Computed values

cubic trihafnium tetranitride (I-43d), Mn_Hf, 1 in 12 by r²SCAN (remark: doubtful: the moment doesn't fit the electron count, so bands are partly filled on this k-mesh) -> total spin magnetic moment of the cell 3.942 μ_B, highest spin magnetic moment among all atomic sites 3.495 μ_B
bismuth indate (Pnma), Ge_Bi, 1 in 8 by r2SCAN+D3(BJ)-ATM -> total spin magnetic moment of the cell 1 μ_B, highest spin magnetic moment among all atomic sites 0.166 μ_B
HCoOCl (P6_3mc), Fe_Co, 12.5% Fe by r²SCAN -> total spin magnetic moment of the cell 25 μ_B, highest spin magnetic moment among all atomic sites 3.620 μ_B
Ba2OsInO6 (Fm-3m), Rb_Ba, 1 in 6 by r2SCAN+D3(BJ) (remark: not the ground state) -> total spin magnetic moment of the cell 8 μ_B, highest spin magnetic moment among all atomic sites 1.479 μ_B
chalcopyrite ZnGeAs2 (I-42d), Ta substituting for Ge, 10% Ta by PBEsol -> total spin magnetic moment of the cell 1 μ_B, highest spin magnetic moment among all atomic sites 0.425 μ_B
digallium pentatelluride (I4/m), Nb_Ga, 6.25% Nb by PBEsol -> total spin magnetic moment of the cell 2 μ_B, highest spin magnetic moment among all atomic sites 1.218 μ_B
CdHg3Zn4S8 (P3m1), v_Hg^0 (site 1 of 3), 48-atom cell by PBEsol (remark: doubtful) -> total spin magnetic moment of the cell 0.156 μ_B, highest spin magnetic moment among all atomic sites 0.023 μ_B
MgInF5 (C2/c), Pb_In, 1 in 4 by rVV10 -> total spin magnetic moment of the cell 1 μ_B, highest spin magnetic moment among all atomic sites 0.337 μ_B
TeAsI (P2_1/m), v_As^0, 24-atom cell by LDA (remark: doubtful) -> total spin magnetic moment of the cell 0.415 μ_B, highest spin magnetic moment among all atomic sites 0.083 μ_B
Cd3HgZn2Te6 (P3m1), Hg_Te^0 (site 4 of 6), 36-atom cell by PBEsol (remark: doubtful) -> total spin magnetic moment of the cell 0.215 μ_B, highest spin magnetic moment among all atomic sites 0.027 μ_B
delafossite YCuO2 (R-3m), Cd substituting for Y, 1 in 7 by OFR2 -> total spin magnetic moment of the cell 1 μ_B, highest spin magnetic moment among all atomic sites 0.118 μ_B
In4P3Sb (Pmm2), Fe_In (next to 2 P and 2 Sb), 1 in 16 by PBEsol (remark: doubtful: the moment doesn't fit the electron count, so bands are partly filled on this k-mesh) -> total spin magnetic moment of the cell 3.417 μ_B, highest spin magnetic moment among all atomic sites 2.643 μ_B